According to r2SCAN, NaAgBaFeV₂O₈ (P3m1) has a ΔHf of -2.26 eV atom⁻¹. At the HSE06 level, a neutral Ti-on-Cu antisite (9-fold site) in Ti3Cu4Si2 (P-62m) (27-atom cell, from the pure elements) (remark: doubtful: it includes the strain energy of another functional's geometry) shows an energy of formation of 1.88 eV. According to r2SCAN+D3(BJ), Cu substituting for Hg (site 2 of 2) in MgCdHgS3 (P3m1) (1 in 6) (remark: doubtful: the moment doesn't fit the electron count, so bands are partly filled on this k-mesh) has a total magnetic moment per cell of 0.556 μB and a largest local spin magnetic moment μ_spin of 0.222 μB. According to SCAN+rVV10, Mg substituting for Mo in scheelite-type SrMoO4 (I41/a) (1 in 4) has a total magnetic moment per cell of 4 μB and a largest local spin magnetic moment μ_spin of 0.730 μB. At the PBEsol level, Sc₂ZnAl (P4/mmm) shows a near-Fermi-level density of states (DOS, window half-width ≈ 0.2 eV) of 0.628 states/eV per atom, a Fermi-surface average of vF of 3.462 10⁵ m/s, a Hill-averaged shear modulus GH of 48.68 GPa, a modulus of elasticity (Hill average) of 122.2 GPa, an elastic constant C11 of 112.0 GPa and an elastic constant C12 of 65.28 GPa. At the r2SCAN level, Zr6N6TeS2 (P-31m) shows a density of 5.918 g/cm³, a nearest-neighbor distance averaged over all atoms of 2.282 Å, a lattice parameter a of 6.325 Å, a unit cell dimension c of 6.667 Å, an average distance from Te to its 18 nearest neighbors of 3.282 Å and an average distance from S to its 18 nearest neighbors of 3.270 Å. According to PBEsol+DMFT, Cr_Co (q = 0) in MgCoCrS₄ (Imma) (28-atom cell) has a largest local d moment surviving at long times in the paramagnet of 3.077 μB and a largest instantaneous d-electron local moment of 3.290 μB. According to TASK, La₃Te₂S (P3̄m1) has a near-Fermi-level density of states (DOS, window half-width ≈ 0.2 eV) of 0.607 states/eV per atom. At the PBEsol level, Zr₂V₃IrGa₂ (Imm2) shows a cell volume per atom of 15.5 Å³/atom. At the r2SCAN+D3(BJ) level, the (110) surface of TiPdSi (Pnma) (4.8 Å film) shows a workfunction of 4.51 eV. At the r2SCAN+rVV10 level, Mg₅Ni (P4/mmm) shows a calculated band-gap energy of 0.00 eV. At the BEEF-vdW level, Hᵢ (q = 0) in HfTi₂N₃ (P1̄) (24-atom cell) shows a near-Fermi-level density of states (DOS, window half-width ≈ 0.4 eV) of 0.405 states/eV per atom.